First-principles data

Crystal  Functional  Remark  Result
glassy SnGeTe (atomic ratio Sn:Ge:Te = 15:14:71)  r²SCAN+rVV10  a learned potential made the glass; this method failed its lab check; its conductivities tend to be low  harmonic (Allen-Feldman) thermal conductivity at 100 K 0.137 W/mK; harmonic (Allen-Feldman) thermal conductivity at 150 K 0.142 W/mK; harmonic (Allen-Feldman) thermal conductivity at 200 K 0.144 W/mK; harmonic (Allen-Feldman) thermal conductivity at 250 K 0.145 W/mK; harmonic (Allen-Feldman) thermal conductivity at 400 K 0.146 W/mK; harmonic (Allen-Feldman) thermal conductivity at 500 K 0.146 W/mK
glassy Zn28.3In17.4O54.3  r²SCAN+rVV10  a learned potential made the glass; this method failed its lab check; its conductivities tend to be low  thermal conductivity at 300 K from Allen-Feldman theory 0.768 W/mK; thermal diffusivity D at T = 300 K 0.293 mm²/s